Computed values

We ran PBEsol+U on VLa2CdO6 (R-3, no. 148) (in the unit cell of MgLa2VO6) and found that its net magnetic moment μ is 0.10 Bohr magnetons per atom.